{"compound": "oxygen interstitial (O_i) in a-In-Ga-Zn-O with In:Ga:Zn = 3:2:1", "system": "at a site where it rests at charge 0 as a peroxide ion, with O bonded to Zn at 2.10 Å, In at 2.13 Å, In at 2.37 Å, and O bonded to Ga at 2.08 Å, In at 2.27 Å, In at 2.58 Å, Fermi level at the conduction band minimum, against ½O2", "method": "HISS", "remark": "a learned potential made the glass; not checked against measurements, and a related check on crystals missed; a single hole may be bound too weakly; one site in one model", "ΔEf (charge -1) [eV]": 0.45}
{"compound": "PZT 50/50 (Pb2ZrTiO6)", "space_group": "#160", "system": "point defect Ta_i, chemical potentials referenced to the elemental phases", "method": "r2SCAN with HSE06 band edges", "remark": "a lower state may be missing; the guest may have taken a host atom's site; an unsure finite-size correction; not checked against measurements", "formation energy with the Fermi level at midgap [eV]": -2.63, "most stable charge state with the Fermi level at midgap [e]": 5}
{"compound": "Ti(CH3CH(CH3)OH)(CH3CH(CH3)O)3(NH) adsorbed on N/Ti-terminated TiN(100)", "method": "rev-vdW-DF2", "q_Bader(ads) [e]": -0.91, "work function change upon adsorption at one adsorbate per 1.34 nm² [eV]": -0.48, "highest harmonic vibrational frequency of the adsorbate [cm^-1]": 3421}
{"compound": "amorphous SiO2 with 4.1 OH/nm²", "system": "reaction C6H15OSi* + H* → C6H16OSi at a full inhibitor layer of (tert-butyl)(dimethylamino)dimethylsilane (bound by SiMe2(tBu)(NMe2) + H* → SiC6H15* + C2H7N; 2.1 per nm²), 1.45 nm² supercell", "method": "transition-state theory on HSE06-D3(BJ)//r2SCAN+rVV10", "remark": "r2SCAN+rVV10 missed its lab check on layers' densities and losses; one patch of a glass that a learned potential made; the adsorbed product is no minimum; the loss may only thin the layer; the products lie above the transition state; the slab has a lower form", "log₁₀ of the net reaction rate per surface site (s⁻¹) at 150 °C, side reactions ignored": -9.6, "log₁₀ of the net reaction rate per surface site (s⁻¹) at 250 °C, side reactions ignored": -4.0, "log₁₀ of the net reaction rate per surface site (s⁻¹) at 350 °C, side reactions ignored": -0.2, "log₁₀ of the net reaction rate per surface site (s⁻¹) at 450 °C, side reactions ignored": 2.5}
{"compound": "reaction Ru(Me-amd)2(CO)2* + O* → Ru(CH3NC(CH3)NCH2)(Me-amd)(CO)2* + OH* on Ru(0001)", "system": "Me-amd: N,N'-dimethylacetamidinate", "method": "optB88-vdW//rev-vdW-DF2", "remark": "the same calculation in rev-vdW-DF2 missed its lab check", "activation barrier with respect to the separately adsorbed reactants [eV]": 1.71}
{"compound": "hydroxylated bixbyite In2O3(111) (3.4 bridging OH nm⁻²) after exchange of 3.4 OH nm⁻² for Cl", "system": "1.78 nm² surface cell", "method": "HSE06//r2SCAN+rVV10", "change in the vacuum level from the unmodified surface, with potentials aligned deep in the slab [eV]": 1.77}
{"compound": "amorphous TiO2 with 4.1 OH per nm²", "system": "MoCl5 adsorbed on a full inhibitor layer of bis(dimethylamino)dimethylsilane (bound by SiMe2(NMe2)2 + H* → SiC4H12N* + C2H7N; 2.0 per nm²), less one molecule per cell,, 1.46 nm² cell, gas at 10 Pa", "method": "transition-state theory on optB88-vdW//r2SCAN+rVV10", "remark": "not checked against measurements; one patch of a glass that a learned potential made; with estimated vibrations", "log10(θ) at adsorption-desorption equilibrium for the intact molecule, 400 °C, reactions ignored": -2.1}
{"compound": "HF-mediated Ga–N bond scission in the GaN model cluster GaCl2(H2O)-NH2 in water", "system": "pathway with the entering group first bound to the metal, at 1 M etchant with 3 more explicit waters", "method": "LC-ωPBE-D3(BJ)/SMD//B3LYP-D4", "remark": "this method missed its lab check; the metal has fewer neighbors than in many solids, so may react far more easily than its film; the metal may hold too few waters; ωB97M-V's barriers on metals are below measured ones", "Gibbs free energy barrier at 25 °C (largest rise from the reactants or any preceding minimum) [kJ mol⁻¹]": 55.0, "log10(k_Eyring/s⁻¹) per bond at 25 °C with 1 mol/L etchant": 3.2}
{"compound": "amorphous mixed oxide of indium, gallium and zinc in the atomic proportions 4:1:1", "system": "O atom (bonded to 2 In and 1 Ga; 3.18 Å from the defect) at an O vacancy (charge +2; the missing O was bonded to 3 In and 1 Ga; nearest metals In at 2.2 Å, In at 2.3 Å, In at 2.4 Å, Ga at 2.4 Å and In at 3.1 Å)", "method": "r2SCAN meta-GGA", "remark": "not checked against measurements; a learned potential made the glass; without the cell's charged background, about 0.2 eV higher per unit of positive charge; with the core hole its sign may differ", "initial-state O 1s core-level binding energy shift relative to the O average in the defect-free film [eV]": 0.20, "O 1s binding energy shift in the initial-state approximation, relative to the same atom without the defect [eV]": 0.39}
{"compound": "amorphous In-Ga-Zn oxide (In:Ga:Zn = 1:3:6)", "system": "Zn atom (bonded to 4 O; 3.53 Å from the defect) at interstitial H (charge -1; as a hydroxyl; nearest metals Zn at 2.5 Å, Zn at 2.6 Å, In at 2.7 Å, Ga at 3.0 Å and Zn at 3.0 Å)", "method": "HSE06 on r2SCAN geometries", "remark": "such values missed their lab check; a learned potential made the glass; it may ionize in a larger cell; metals trap two of the electrons, and in HSE06 such forms are almost never as stable as charge +1; includes a lasting rearrangement of the glass", "C_Q (e²qQ/h) of ⁶⁷Zn [MHz]": 33.5}
{"compound": "SiO2/Si0.75Ge0.25(001) strained to Si", "system": "Si atom (bonded to 1 H at 1.55 Å, 1 O at 1.68 Å and 3 Si at 2.36 to 2.58 Å; bonded to the added H; 0.6 Å into the Si0.75Ge0.25 from the interface) at interstitial H (charge -1; 0.2 Å into the amorphous SiO2 from the interface) in a stack", "method": "HSE06 ΔSCF", "remark": "atoms' shifts narrowly missed their lab check; one small model of the interface; the alloy is an ordered stand-in; the frozen core made Si's shifts 12% too large in test molecules", "change in the same atom's Si 2p binding energy on introducing the defect [eV]": -0.77}
{"compound": "SrHg2", "space_group": "#74", "system": "r2SCAN-relaxed structure, a < b < c", "method": "HSE06 + Boltzmann transport with a constant mean free path", "remark": "the same calculation in r2SCAN missed its lab check", "effective carrier density derived from the magnitude of the averaged Hall coefficient at 295 K [×10²² cm⁻³]": 2.04, "μ_Hall/ℓ (T = 295 K, MFP ℓ in nm) [cm2/V·s]": 1.68}
{"compound": "[Fe(CH4N2S)(H2O)5]³⁺(aq)", "system": "octahedral, sextet, ligand bound by 1 S; ligand, in any protonation state: thiourea", "method": "B3LYP-D4/C-PCM with no outer waters", "length of the iron–sulfur bond to the ligand [Å]": 2.353, "shortest Fe–OH2 bond length [Å]": 2.055, "longest Fe–OH2 bond length [Å]": 2.132}
{"compound": "initially bare Ir(111), after adsorbing 1.3 Cl per nm²", "system": "0.76 nm² cell", "method": "rev-vdW-DF2//r2SCAN+rVV10", "remark": "r2SCAN+rVV10 missed its lab check on level shifts", "electron work function [eV]": 5.48, "work-function difference, modified minus unmodified surface [eV]": -0.28}
{"compound": "polar o-HfO2 co-doped on the cation sublattice with Lu (6.25%) and Ta (6.25%)", "system": "cell and ions relaxed to zero stress, single Hf28Lu2Ta2O64 SQS cell, single-domain state, 1 along the long axis, 3 along P measured from the fluorite phase", "method": "r2SCAN+rVV10", "remark": "not checked against measurements", "piezoelectric coefficient e33 [C/m2]": -1.39, "piezoelectric coefficient e31 [C/m2]": -1.63, "piezoelectric coefficient e32 [C/m2]": -1.43, "piezoelectric coefficient e15 [C/m2]": -0.23, "piezoelectric coefficient e24 [C/m2]": 0.66}
{"compound": "CH2CHCHC* → CHCHCHC* + H* on Si-terminated TiSi(210) (b < c < a)", "method": "RPBE//rev-vdW-DF2", "activation barrier relative to the adsorbed reactant [eV]": 0.92}
{"compound": "reaction SiF2I* → SiF2* + I* on Ru/Si-terminated CsCl-type RuSi(110)", "method": "RPBE//rev-vdW-DF2", "remark": "not checked against measurements", "reaction energy with each species adsorbed separately [eV]": -0.05}
{"compound": "Ge(111)-H surface", "system": "reaction SiH4(g) + H* → SiH3* + H2(g) (exchange with a surface group; the molecule's Si atom gives one of its own H atoms to the leaving group, and takes the surface's) at a surface Ge atom, 1.25 nm² surface cell", "method": "transition-state theory on rev-vdW-DF2//r2SCAN+rVV10", "remark": "not checked against measurements", "log10(rate/s⁻¹) per free site from the gas at 1 Torr, 300 °C": -12.9, "log10(rate/s⁻¹) per free site from the gas at 1 Torr, 400 °C": -10.1, "log10(rate/s⁻¹) per free site from the gas at 1 Torr, 500 °C": -8.0}
{"compound": "CuAu-I ordered In0.5Ga0.5As", "space_group": "#115", "system": "nearest-neighbor V_Ga–V_As pair, alloy with ordered site occupancies, energetically preferred defect structure taken separately for each charge", "method": "HSE06 hybrid DFT", "remark": "not checked against measurements", "ε(0/-2) − E_VBM at ΔV/V = -1.5% (hydrostatic) [eV]": 0.355, "defect level E(0/-2) − Ev, (001) biaxial strain of -2% [eV]": 0.200, "(0/-2) charge transition level above the VBM at -1% strain under uniaxial stress along [100] of the tetragonal cell, most favorable defect orientation [eV]": 0.327, "(0/-2) charge transition level above the VBM at +1% strain under uniaxial stress along [100] of the tetragonal cell, most favorable defect orientation [eV]": 0.447}
{"compound": "amorphous mixed oxide of indium, gallium and zinc in the atomic proportions 4:2:3", "system": "Ga atom (neighbours O at 1.81, 1.87 and 1.93 Å; H at 1.56 Å; nearest metal Zn at 2.87 Å; 1.56 Å from the defect) at an O vacancy holding one H (charge +1; as H on metal; the missing O was bonded to 1 In, 1 Ga and 1 Zn; nearest metals Ga at 1.9 Å, Zn at 2.3 Å, In at 2.6 Å, Zn at 3.0 Å and In at 3.5 Å)", "method": "r2SCAN meta-GGA", "remark": "not checked against measurements; a learned potential made the glass; without the cell's charged background, about 0.2 eV higher per unit of positive charge; with the core hole its sign may differ", "initial-state Ga 1s core-level binding energy shift relative to the Ga average in the defect-free film [eV]": 0.33, "Ga 1s binding energy shift in the initial-state approximation, relative to the same atom without the defect [eV]": 0.33}
{"compound": "m-hafnia", "system": "point defect Ag_i, total spin moment of 1 μB in the +2 charge state and 0 μB in the +1 charge state", "method": "HISS", "remark": "one vibration describes it poorly; the host also self-traps holes; such barriers missed their lab check, and real ones can be far lower", "height of the crossing point above the initial-state minimum in the configuration coordinate diagram, hole capture at q = +1 [eV]": 0.06, "Eb (Marcus), hole capture, q = +1 [eV]": 0.02}
{"compound": "conversion of adsorbed cyclo[CCHCHCHCH] into adsorbed CHCHCHCHC on the Si-terminated (011) face of PtSi (axis order b < a < c)", "method": "rev-vdW-DF2", "C–C distance at the transition state (breaking bond) [Å]": 2.59, "magnitude of the TS imaginary frequency with the slab atoms held fixed [cm^-1]": 376, "total net Bader charge of the adsorbed species in the TS geometry [e]": -1.47, "ZPE correction to the forward barrier [eV]": -0.11}
{"compound": "clean m-ZrO2(-111)", "system": "surface O atom (bonded to 2 Zr, and to Si of the adsorbate; 0.1 Å above the adsorbate-free surface's top heavy atom) beside reacted SiHCl3 (split into Cl2HSi (on O and Zr) and Cl (on Zr)), areal coverage of 0.75 per square nanometer", "method": "PBEsol ΔSCF on r2SCAN+rVV10 geometries", "remark": "its lab check passed, but had no case like this; other products may be lower", "binding energy Eb of the oxygen 1s level with respect to the vacuum level of the surface without adsorbates (calibrated to one measured line) [eV]": 536.73, "O 1s core-level shift with respect to the substrate line [eV]": 1.39}
{"compound": "gaseous Cu(CH3C(O)CHC(CH2)O)(acac)", "system": "acac: acetylacetonate", "method": "ωB97X-D3(BJ)", "dipole moment μ [D]": 0.50}
{"compound": "zinc-blende InP", "space_group": "F-43m", "system": "Au on In's site, net spin 2 μB at charge 0 and 1 μB at charge -1", "method": "r2SCAN meta-GGA", "remark": "the spin is unsure; this method missed its lab check", "(0/-) thermodynamic transition level above the valence band edge [eV]": 0.36, "(0/-) thermodynamic transition level below the conduction band edge [eV]": 0.67}
{"compound": "B1 titanium carbide", "system": "point defect F_i, minimum-energy geometry along the jump path", "method": "RPBE", "remark": "a rival form or path lies close; not checked against measurements", "minimum principal component of the elastic dipole tensor (positive = expansive) [eV]": 11.8, "intermediate eigenvalue of the elastic dipole tensor (positive for lattice expansion) [eV]": 11.8, "elastic dipole tensor, max. principal value (> 0 for expansion) [eV]": 28.6}
{"compound": "amorphous Si3N4 with 4.3 NH2 and 4.3 NH per nm²", "system": "C atom (bonded to 3 H and C) of intact adsorbed BuNH2, coverage 0.86 per nm²", "method": "r2SCAN ΔSCF on r2SCAN+rVV10 geometries", "remark": "not checked against measurements; one small patch, and a learned potential made the glass; the surface is metastable, as it has a lower form; a bond of the surface opens", "core-level C 1s binding-energy shift (relative to C bonded to 3 H and C in gaseous BuNH2) [eV]": -0.46, "initial-state part of the C 1s shift (relative to C bonded to 3 H and C in gaseous BuNH2) [eV]": 0.30, "final-state (screening) part of the C 1s shift (relative to C bonded to 3 H and C in gaseous BuNH2) [eV]": -0.76}
{"compound": "gaseous BCl2(Me-amd)", "system": "name: dichloro(N,N'-dimethylacetamidinato)borane", "method": "r2SCAN-D4//ωB97X-D3(BJ)", "remark": "not checked against measurements", "ionization energy without geometry relaxation [eV]": 8.36, "adiabatic ionization energy [eV]": 8.02, "electron affinity (adiabatic) [eV]": 0.20, "vertical detachment energy (VDE) of the anion [eV]": 1.52}
{"compound": "bare W(110) versus amorphous Si3N4 with 4.3 NH2 and 4.3 NH per nm²", "system": "initial uptake of tetrakis(tert-butoxo)hafnium after the inhibitor acetic acid (100 Pa; a full layer wherever it stays), precursor at 10 Pa", "method": "transition-state theory on rev-vdW-DF2//r2SCAN+rVV10 (no better than guessing on published processes)", "remark": "this method missed its lab check on sticking probabilities; first steps on ideal surfaces, not a film's selectivity; one patch of a glass that a learned potential made; the slab has a lower form; this approach missed its lab check on selectivity; uptake on Si3N4 is rough; uptake on W(110) is rough", "log10 of the relative uptake rate on W(110) versus Si3N4 at 150 °C": -34.3, "log10 of the relative uptake rate on W(110) versus Si3N4 at 250 °C": -27.8, "log10 of the relative uptake rate on W(110) versus Si3N4 at 350 °C": -23.4}
{"compound": "W + Hg system (two neutral atoms in free space)", "system": "different orbitals for different spins, lowest state found", "method": "scalar-relativistic r2SCAN", "Nα − Nβ at R = 2 Å": 6, "Nα − Nβ at R = 2.2 Å": 6, "Nα − Nβ at R = 2.4 Å": 6, "Nα − Nβ at R = 2.6 Å": 6, "Nα − Nβ at R = 2.8 Å": 6}
{"compound": "La-doped polar orthorhombic Hf0.5Zr0.5O2 (Pca2₁) with La on 6.25% of cation sites and charge-compensating vacancies on 1.56% of O sites", "system": "polar-phase (111) in-plane lattice, ε∥ = -1%, this phase in its lowest-energy epitaxial orientation, single quasirandom Hf15Zr15La2O63 supercell", "method": "r2SCAN+rVV10", "effective coordination number of oxygen": 3.3, "mean bond distance of O to its bonded neighbours [Å]": 2.135}
{"compound": "dissociative electron capture by gaseous XeF3 to give XeF2⁻ and atomic fluorine", "method": "PBE0-D3(BJ)//ωB97X-D3(BJ)", "remark": "not checked against measurements", "reaction threshold energy from thermochemistry at 0 K [eV]": -2.40}